Computed values

Task: estimate the r2SCAN+rVV10 with HSE06 band edges result for Tl<sub>2</sub>O(0001) [R-3m] with a KNdTe<sub>2</sub>(0001) [R-3m] overlayer (remark: 4f levels left out).
Answer: band offset VBM(film) − VBM(substrate) 1.24 eV and band offset CBM(film) − CBM(substrate) 1.87 eV